DFT results

formula & symmetry & functional & magnetization M [μ_B/atom] \\
\hline
Li3 Se4 Ta1 & P$\bar{4}$3m, cubic & r2SCAN+rVV10 & 0.0 \\
Al1 B4 Re3 W1 & Imm2, orthorhombic & DFT (r2SCAN) & 0.0 \\
Br3 Li5 O1 & Immm, orthorhombic & PBE0 & 0.0 \\
Cd17 Th2 & R$\bar{3}$m, rhombohedral & DFT (r2SCAN) & 0.0 \\
Br2 F1 Tl1 & C2/m, monoclinic & r2SCAN+rVV10 & 0.0 \\
RbCdF3 & P63mc & DFT (r2SCAN) & 0.0 \\
Ba1 Cd1 Te2 & Pnma, orthorhombic & DFT (r2SCAN) & 0.0 \\
Ra2Pd & Pa-3 & DFT (r2SCAN) & 0.0 \\